Q: What does DFT-r2SCAN give for CaHf(BO3)2 (R-3)?
A: The ρ is 4.98 g/cm³, the E_hull (compound itself excluded from the hull) is -4 meV atom⁻¹ and the atomization energy per atom is 6.97 eV per atom.

Q: What does DFT-r2SCAN give for Er2PbC (P63/mmc)?
A: The ρ is 10.44 g/cm³, the E_hull (compound itself excluded from the hull) is -34 meV atom⁻¹ and the total density of states (TDOS) at E_F is 0.41 per eV per atom.

Task: estimate the r²SCAN+D4 result for TiSeS (P21/m).
Answer: bulk elastic modulus 34 GPa

Task: estimate the r²SCAN+U result for Cu2HgO4 (I41/a).
Answer: bulk elastic modulus 142 GPa

Q: What does DFT-r2SCAN give for Y4In2O9 (P21/c)?
A: The cell volume per atom is 14.7 Å³/atom.

Task: estimate the G0W0 for the filled bands (from r²SCAN, with r²SCAN's spin-orbit coupling) result for wolframite-type scandium orthotantalate (P2/c).
Answer: calculated E_g (G0W0) 6.34 eV, width of the uppermost valence-band manifold from G0W0 4.92 eV and calculated G₀W₀ quasiparticle gap less the width of the topmost group of valence bands 1.42 eV

Task: estimate the DFT-r2SCAN result for the (001) surface plane of CaIn2S4 (calcium indium sulfide) (Imma).
Answer: surface energy per unit area 0.37 J m⁻²

Task: estimate the DFT-r2SCAN result for CeRu2B2 (Fddd).
Answer: largest atomic magnetic moment 0.65 Bohr magnetons, magnetization 0.00 T, unsigned degree of spin polarisation at E_F 0.00 % and ferromagnetic stabilization energy relative to the lowest competing magnetic order -12 meV per magnetic atom

Q: What does DFT-r2SCAN give for Y2NpRu3 (P63/mmc)?
A: The E_f is -0.46 eV per atom.

Task: estimate the DFT-r2SCAN result for Fe13Co2 (C2/m).
Answer: E_f -0.07 eV per atom

Task: estimate the DFT-r2SCAN result for Sc4InN3 (P63/mmc).
Answer: ρ 4.93 g/cm³, E_hull (compound itself excluded from the hull) -1 meV atom⁻¹, atomization energy per atom 5.89 eV per atom and total density of states (TDOS) at E_F 0.24 per eV per atom

Q: What does DFT-r2SCAN give for Bi12In3WO28 (P1) (remark: the magnetic order is undecided)?
A: The total magnetic moment per atom is 0.02 Bohr magnetons per atom.

Task: estimate the RPBE result for the (130) surface of PdAg2S (Cmcm).
Answer: work function 4.28 eV

Task: estimate the DFT-r2SCAN result for Y3IrO (Cmcm).
Answer: elongation of the equilibrium crystal habit 1.02, flatness of the equilibrium crystal shape 1.18, surface area fraction of the dominant form on the equilibrium crystal shape 35 %, surface energy weighted by Wulff facet area fractions 1.047 J m⁻², formation energy of a 5 nm nanoparticle -1.514 eV per atom and particle sphericity from the Wulff construction 0.94

Q: What does DFT-r2SCAN give for Ac2RuO6 (P21/c)?
A: The modulus of elasticity in shear is 34 GPa and the Young's modulus E is 89 GPa.

Q: What does DFT-r2SCAN give for the (100) surface plane of Y2Ge2O7 (yttrium digermanate) (P43212)?
A: The depth of the valence band maximum below the vacuum level in semilocal DFT is 7.94 eV and the E_vac − E_CBM (semilocal DFT) is 3.24 eV.

Q: What does r²SCAN+U give for Ca3FeAlHf2SiO12 (I-42d)?
A: The cell volume per atom is 12.2 Å³/atom.

Q: What does r²SCAN+rVV10 give for InMo3S3 (P63/m)?
A: The elongation of the equilibrium crystal habit is 4.59, the flatness of the equilibrium crystal shape is 1, the surface energy weighted by Wulff facet area fractions is 0.40 J m⁻², the formation energy of a 5 nm nanoparticle is -0.526 eV per atom and the particle sphericity from the Wulff construction is 0.73.

Task: estimate the DFT-r2SCAN result for HfBi2 (Pnnm).
Answer: surface energy γ of the lowest-energy face in its most stable termination 0.31 J m⁻² and work function Φ for the most stable facet and termination 4.23 eV

Task: estimate the DFT-HSE06 result for YAgTe2 (P-421m).
Answer: calculated energy band gap 1.45 eV

Task: estimate the r²SCANh result for HgIn4As4Se (R3m).
Answer: calculated E_g (direct) 0.39 eV, ρ 6.06 g/cm³ and E_hull (compound itself excluded from the hull) 3 meV atom⁻¹

Task: estimate the DFT-r2SCAN result for the (010) surface of GdHg5 (Cmmm).
Answer: work function 3.81 eV

Q: What does DFT-HSE06 give for La2HgO4 (C2/m)?
A: The cell volume per atom is 17.6 Å³/atom.

Task: estimate the DFT-r2SCAN result for TlAgTe2 (P4/nmm).
Answer: ρ 7.72 g/cm³, E_hull (compound itself excluded from the hull) -3 meV atom⁻¹, atomization energy per atom 2.57 eV per atom and total density of states (TDOS) at E_F 0.45 per eV per atom

Q: What does DFT-r2SCAN give for the (20-1) surface plane of Ca3Ga2Ge4O14 (calcium gallogermanate) (C2)?
A: The surface energy per unit area is 1.11 J m⁻².

Q: What does DFT-HSE06 give for ZrGa8C7 (R-3m)?
A: The cell volume per atom is 12.3 Å³/atom.

Task: estimate the DFT-r2SCAN result for the OsIrAl2(311) surface (Fm-3m).
Answer: surface energy per unit area 2.99 J m⁻²

Q: What does DFT-r2SCAN give for the (110) surface of Gd2AgIn3 (Pmm2)?
A: The work function is 3.56 eV.

Q: What does DFT-r2SCAN give for BaFe2As2 (I4/mmm)?
A: The modulus of elasticity in shear is 36 GPa and the Young's modulus E is 90 GPa.

Task: estimate the DFT-r2SCAN result for TiW7 (Im-3m).
Answer: calculated energy band gap 0.00 eV

Task: estimate the DFT-r2SCAN result for AgAl5Se8 (F-43m).
Answer: cell volume per atom 21.9 Å³/atom

Task: estimate the DFT-HSE06 result for CdZn3Se4 (P-43m).
Answer: valence-band N_v*K* at the HSE06 level 1.9, smallest principal hole effective mass (HSE06) 0.72 m_0, m_h* in the heaviest direction (HSE06) 0.72 m_0, minimum vertical separation between the two highest valence bands near the VBM (HSE06) 0.00 eV, assured p-type complexity factor at the HSE06 level 1.9 and assured HSE06 hole DOS effective mass 1.10 m_0